Computed values

According to r²SCAN+rVV10 with HSE06 band edges, In on Ge's site in cristobalite-like GeSe2 in I-42d (remark: a further charge may be stable; this method missed its lab check) has a highest stable charge of 0.00 e and a lowest stable charge of -1 e.